Computed values

Q: What does DFT (PBE) give for TiN (10 nm) with Sc + O at the Σ5(210) GBs?
A: The solution energy of copper is 0.601 eV, the migration barrier of copper is 0.691 eV and the boundary energy is 1.38 J/m².